Calculated properties

1. Cu3PS4 (space group #7): PBE+D3 (remark: doubtful: it includes the strain energy of another functional's geometry) energy relative to the Pmn21 ordering 138.4 meV per atom
2. MgZn3O4 (space group #26), Pmc21 atomic arrangement with 42% mixed pairs: RPBE (remark: doubtful: it includes the strain energy of another functional's geometry) energy relative to the Pmn21 ordering -1.947 meV per atom